{"formula": "RuBe3", "sg": "No. 221", "xc": "DFT (PBE)", "volume per atom [Å³ per atom]": 9.5}
{"formula": "zircon (ZrSiO4)", "measured": "density = 4.65 g/cm³ (zircon, high-type zircon)", "xc": "DFT (r2SCAN)", "density ρ [g/cc]": 4.63, "E_compound − E_competing phases [meV atom⁻¹]": -40, "E_coh per atom [eV/atom]": 7.04}
{"formula": "NaAlB2O5", "sg": "No. 1", "xc": "r2SCAN+rVV10", "computed bandgap [eV]": 5.46}
{"formula": "K2AgAsCl6", "sg": "No. 87", "xc": "r2SCAN+rVV10", "effective mass of electrons [m₀]": 0.54}
{"formula": "LiGeSbTe3", "sg": "No. 144", "xc": "r2SCAN+rVV10", "volume per atom [Å³ per atom]": 28.4}
{"formula": "AuPO3", "sg": "No. 20", "xc": "r2SCAN, of the electrons alone", "linear birefringence": 0.144, "refraction index": 1.822}
{"formula": "L-SbOF", "xc": "DFT (r2SCAN)", "density ρ [g/cc]": 5.13, "E_compound − E_competing phases [meV atom⁻¹]": -8, "E_coh per atom [eV/atom]": 4.00}
{"formula": "GaSe", "sg": "No. 12", "xc": "r2SCAN+rVV10", "computed E_P at the smallest direct gap [eV]": 1.87}
{"formula": "Bi2HgO4", "sg": "No. 12", "xc": "r2SCAN+D4", "density ρ [g/cc]": 9.42, "E_compound − E_competing phases [meV atom⁻¹]": 24}
{"formula": "cubic perovskite CsGeCl3", "xc": "r2SCAN+rVV10", "computed bandgap [eV]": 0.85}
{"formula": "Sr2AlHO3", "sg": "No. 107", "xc": "DFT (r2SCAN)", "net magnetic moment μ [μ_B/atom]": 0.00}
{"formula": "Ni2BeSi", "sg": "No. 225", "xc": "DFT (PBEsol)", "phonon-limited resistivity along the most conductive direction at room temperature [μΩ·cm]": 7.99, "maximum-to-minimum directional resistivity ratio": 1.00, "resistivity of a square wire of width 8 nm at room temperature [μΩ·cm]": 17.7}
{"formula": "LiTl2GaF6", "sg": "No. 225", "xc": "DD-RSH-CAM with spin-orbit coupling", "computed DD-RSH-CAM E_g(min. direct) − E_g(fundamental) [eV]": 0.00}
{"formula": "NaMgPd2", "sg": "No. 123", "xc": "DFT (PBE)", "formation energy per atom [eV/atom]": -0.41}
{"formula": "Rb3Hg4Ge3F19", "sg": "No. 12", "xc": "HSE06, of the electrons alone, at long wavelengths", "refraction index": 1.458, "linear birefringence": 0.184}
{"formula": "GeSi2O6", "sg": "P31", "xc": "DFT (r2SCAN)", "total (electronic + ionic) dielectric constant": 5.0}